Calculated properties

[DFT-r2SCAN] Fe2Mn2VTaGe2 (P-4m2): mean Bader charge (Ta) = 0.78 e, mean Bader charge (V) = 0.80 e, mean Bader charge (Mn) = 0.21 e, mean Bader charge (Fe) = -0.12 e, mean Bader charge (Ge) = -0.89 e
[DFT-r2SCAN] Ga4Pt3IrSr2 (P-4m2): mean Bader charge (Sr) = 1.43 e, mean Bader charge (Ir) = -0.95 e, mean Bader charge (Pt) = -1.29 e, mean Bader charge (Ga) = 0.49 e
[DFT-r2SCAN] SnNiCa (Pnma): mean Bader charge (Ca) = 1.35 e, mean Bader charge (Ni) = -0.77 e, mean Bader charge (Sn) = -0.58 e
[DFT-r2SCAN] Au4Ba3 (Immm): mean Bader charge (Ba) = 1.29 e, mean Bader charge (Au) = -0.97 e
[DFT-r2SCAN] Sc2Ir12P7 (P-6): mean Bader charge (Sc) = 1.73 e, mean Bader charge (Ir) = -0.35 e, mean Bader charge (P) = 0.11 e
[r2SCAN+rVV10] CuBa2Ge (R3m): mean Bader charge (Ba) = 0.83 e, mean Bader charge (Cu) = -0.42 e, mean Bader charge (Ge) = -1.23 e
[DFT-r2SCAN] RuCrBaP2 (I-4m2): mean Bader charge (Ba) = 1.33 e, mean Bader charge (Cr) = 0.90 e, mean Bader charge (Ru) = -0.21 e, mean Bader charge (P) = -1.01 e
[DFT-r2SCAN] lithium niobate (Pnma): mean Bader charge (Li) = 0.91 e, mean Bader charge (Nb) = 2.91 e, mean Bader charge (O) = -1.28 e
[DFT-r2SCAN] AuLaSi (P-6m2): mean Bader charge (La) = 1.65 e, mean Bader charge (Au) = -1.36 e, mean Bader charge (Si) = -0.29 e
[r2SCAN+U] VZnMg6O8 (P4/mmm): mean Bader charge (Mg) = 1.75 e, mean Bader charge (Zn) = 1.31 e, mean Bader charge (V) = 1.46 e, mean Bader charge (O) = -1.66 e
[r2SCAN+rVV10] CrVSe4 (P2/m): mean Bader charge (Cr) = 1.20 e, mean Bader charge (V) = 1.44 e, mean Bader charge (Se) = -0.66 e
[DFT-r2SCAN] Al8Pd4Y (I4/mmm): mean Bader charge (Y) = 1.62 e, mean Bader charge (Pd) = -2.44 e, mean Bader charge (Al) = 1.02 e
[r2SCAN+rVV10] La3NTe3 (C2/m): mean Bader charge (La) = 1.79 e, mean Bader charge (N) = -1.70 e, mean Bader charge (Te) = -1.22 e
[DFT-r2SCAN] Ag4BaGe2 (Cmmm): mean Bader charge (Ba) = 1.28 e, mean Bader charge (Ag) = -0.14 e, mean Bader charge (Ge) = -0.36 e
[r2SCAN+rVV10] Bi3Sb (R3m): mean Bader charge (Bi) = 0.06 e, mean Bader charge (Sb) = -0.19 e
[DFT-r2SCAN] Al2Au7Cu2 (Immm): mean Bader charge (Cu) = 0.08 e, mean Bader charge (Au) = -0.55 e, mean Bader charge (Al) = 1.84 e
[DFT-r2SCAN] Au2AgCu (P4/mmm): mean Bader charge (Cu) = 0.35 e, mean Bader charge (Ag) = 0.19 e, mean Bader charge (Au) = -0.27 e
[r2SCAN+U+rVV10] Cr2Ba2RbCl11 (I4/mmm): mean Bader charge (Rb) = 0.91 e, mean Bader charge (Ba) = 1.64 e, mean Bader charge (Cr) = 1.66 e, mean Bader charge (Cl) = -0.68 e
[DFT-r2SCAN] CaZnGa (P63/mmc): mean Bader charge (Ca) = 1.36 e, mean Bader charge (Zn) = -0.51 e, mean Bader charge (Ga) = -0.85 e
[DFT-r2SCAN] NaScNbP3O12 (R3c): mean Bader charge (Na) = 0.91 e, mean Bader charge (Sc) = 2.23 e, mean Bader charge (Nb) = 3.00 e, mean Bader charge (P) = 3.91 e, mean Bader charge (O) = -1.49 e
[DFT-r2SCAN] stannite Cu2ZnGeS4 (I-42m): mean Bader charge (Cu) = 0.54 e, mean Bader charge (Zn) = 0.96 e, mean Bader charge (Ge) = 1.36 e, mean Bader charge (S) = -0.85 e
[DFT-r2SCAN] Zn5Au6Zr (Cmmm): mean Bader charge (Zr) = 1.78 e, mean Bader charge (Au) = -0.77 e, mean Bader charge (Zn) = 0.57 e
[DFT-r2SCAN] Hf6Si2B (P-62m): mean Bader charge (Hf) = 1.00 e, mean Bader charge (Si) = -1.96 e, mean Bader charge (B) = -2.07 e
[DFT-r2SCAN] Zn2Pd3Ba3 (Cmcm): mean Bader charge (Ba) = 1.14 e, mean Bader charge (Pd) = -1.10 e, mean Bader charge (Zn) = -0.06 e
[r2SCAN+rVV10] LaNa2CsCl6 (R3): mean Bader charge (Cs) = 0.88 e, mean Bader charge (Na) = 0.88 e, mean Bader charge (La) = 2.12 e, mean Bader charge (Cl) = -0.79 e
[DFT-r2SCAN] IrSc3O (R-3c): mean Bader charge (Sc) = 1.54 e, mean Bader charge (Ir) = -3.09 e, mean Bader charge (O) = -1.52 e
[DFT-r2SCAN] ZrPtAl (P-62m): mean Bader charge (Zr) = 1.72 e, mean Bader charge (Pt) = -3.38 e, mean Bader charge (Al) = 1.66 e
[DFT-r2SCAN] half-Heusler SnPtHf: mean Bader charge (Hf) = 1.81 e, mean Bader charge (Pt) = -2.01 e, mean Bader charge (Sn) = 0.19 e
[DFT-r2SCAN] ZrHf2 (Cmcm): mean Bader charge (Hf) = -0.18 e, mean Bader charge (Zr) = 0.36 e
[r2SCAN+rVV10] LiTl4Pa3Se8 (R-3m): mean Bader charge (Li) = 0.91 e, mean Bader charge (Tl) = 0.55 e, mean Bader charge (Pa) = 2.00 e, mean Bader charge (Se) = -1.14 e
[r2SCAN+rVV10] RhPd3Se8 (R-3m): mean Bader charge (Pd) = 0.30 e, mean Bader charge (Rh) = 0.34 e, mean Bader charge (Se) = -0.16 e
[DFT-r2SCAN] WCoP (P-62m): mean Bader charge (W) = 0.89 e, mean Bader charge (Co) = -0.03 e, mean Bader charge (P) = -0.86 e